Simulation summary

| formula | symmetry | theory | remark | energy of mixing ΔE_mix (reference states: ScN and YN, both in space group Fm-3m) [meV/atom] |
|---|---|---|---|---|
| YScN2 | No. 123 | DFT (r2SCAN) | doubtful: it includes the strain energy of another functional's geometry | 91.10 |